Simulation summary

Calculations on L21 Ru₂VSi with r²SCAN (remark: the magnetic order is undecided) yield a net magnetic moment of 0.00 μB per atom. With r²SCAN, we obtain for Bi2InNbO7 (Imma) a formation energy of -1.92 eV per atom. Calculations on Heusler Co₂HfSn (Fm3̄m, #225) with r²SCAN yield a bulk modulus of 171 GPa. With r2SCAN+rVV10, we obtain for stannite Cu2BeSnSe4 (I-42m) a shear modulus of 31 GPa and a Young's modulus of 80 GPa. Calculations on CaSbF5 (Cc) with r²SCAN yield a net magnetic moment of 0.00 μB per atom. With r²SCAN, we obtain for the (111) surface of Zr6Ni16Si7 (Fm-3m) (no spin) a surface energy of 2.43 J/m². Calculations on CaAl2O4 (P21/c) with SCAN yield a density of 3.03 g/cm³. Measurements on it find a density of 2945 kg/m³, or 2.945 g/cm³ (X-ray). Calculations on ordered Ba₀.₂₅Sr₀.₇₅ZrO₃ (P4/mmm, #123) with r²SCAN yield a net magnetic moment of 0.00 μB per atom. With r2SCAN+rVV10, we obtain for Ca₃Au₄ (R3̄, #148) a density of 9.49 g/cm³, an energy above competing phases of 4 meV/atom, a cohesive energy of 3.91 eV/atom and a states at Fermi level of 0.38 per eV per atom. Calculations on CaGeSe₂ (R3̄m, #166) with r2SCAN+rVV10 yield a volume of 24.2 Å³ per atom. Calculations on BaPb₂(SO₄)₃ (P1, #1) with r²SCAN yield a formation energy of -1.87 eV per atom. Calculations on Sc₂Ge₂O₇ (100) (P1̄, #2) with r²SCAN yield an adsorption energy of NH3 on a metal or metalloid ion of -1.21 eV. With r²SCAN, we obtain for a neutral O vacancy in BaBeSiO4 (Cm) (O-rich) a formation energy of 6.38 eV. With r2SCAN+rVV10, we obtain for Ti₂Ni₃Ir₃ (P4mm, #99) a bulk modulus of 263 GPa. Calculations on Ba₂Y(BO₃)₂Cl (001) (P2₁/m, #11) with r²SCAN yield a surface energy of 0.36 J/m². With r2SCAN+U, we obtain for Ba₁₆Mn₇CrO₃₂ (C2/m, #12) a largest atomic moment of 3.15 μB, a magnetisation of 0.00 T and a lead of parallel spins over the best other order of -10 meV per magnetic atom. Calculations on the (101) surface of Y2Ir2Ga (Immm) with r²SCAN yield a work function of 3.12 eV. Calculations on Ba₂CdB₆O₁₂ (R3̄, #148) with r²SCAN yield a formation energy of -2.70 eV per atom. With GGA-PBEsol, we obtain for FeCoSi (Pnma, #62) a volume of 10.3 Å³ per atom. With HSE06 with spin-orbit coupling where it matters, over all directions, we obtain for TaVO5 (Pnma) a mean electron effective mass of 0.73 electron masses. With G0W0 with spin-orbit coupling, we obtain for BaCa7Nb8O24(O2)4 (P1) a calculated band gap of 5.21 eV. With r²SCAN, we obtain for a neutral Pd vacancy in LaPd2Ga2 (P4/nmm) a change of the net moment by a vacancy of 0.00 μB. Calculations on Ti₅Nb₂Mo₅ (C2/m, #12) with r²SCAN yield a volume of 16.3 Å³ per atom. With HSE, we obtain for In₂GaP₃ (I4̄m2, #119) a calculated band gap of 1.65 eV. Calculations on hexagonal perovskite Ba₅Ta₄O₁₅ with r²SCAN yield a depth of the self-trapped electron's level of 0.87 eV, an electron self-trapping energy of 0.19 eV and a depth of the level of an electron self-trapped on Ta of 0.87 eV. With r²SCAN, we obtain for Y2Zr2O7 (Fd-3m) a calculated band gap of 3.40 eV. Calculations on Cu₁₆OsMo₇O₃₂ (P1, #1) with HSE yield a calculated band gap of 1.37 eV. With r²SCAN, we obtain for Ba₈Ta₇O₂₄ (P3m1, #156) a formation energy of -3.22 eV per atom. With r2SCANh, we obtain for Be₂PbSnP₄ (I4̄, #82) a net magnetic moment of 0.00 μB per atom. Calculations on W₂Al (P3̄m1, #164) with r²SCAN yield a calculated band gap of 0.00 eV. Calculations on Na₂HgO₂ (110) (I4/mmm, #139) with r²SCAN yield an ionization potential of 4.97 eV. With HSE, we obtain for ordered Sb₂Te₁.₅Se₁.₅ (R3m, #160) a calculated least direct gap of 0.21 eV and a calculated band gap with spin-orbit coupling of 0.11 eV. Measurements on Sb2Te1.5Se1.5 (alloy) find an optical gap of 0.09 eV (optical properties).